DFT results

Cu8Pt in I4/mmm, neutral copper vacancy defect (next to 10 Cu and 2 Pt), 27-atom supercell, Cu-rich conditions; PBEsol; formation energy 1.40 eV
bcc elemental chromium, neutral interstitial oxygen atom, 32-atom supercell, referenced to the pure elements; r2SCAN; formation energy -0.04 eV